First-principles data

- the second intermediate in the aqueous cleavage of the Ta-O bond of TaO(OH)2-OTaO(OH)2 (a cluster model of Ta2O5) by HF, 6 further explicit waters, etchant at 1 mol/L, a path on which the metal first binds the new group; at this point: with the bond whole and a new group other than water on the metal: B3LYP-D4/C-PCM Ta(central)–O(leaving) bond length 2.140 Å, tantalum–fluorine distance in the new bond 2.001 Å, angle of the new bond relative to the bond to the leaving group 81 °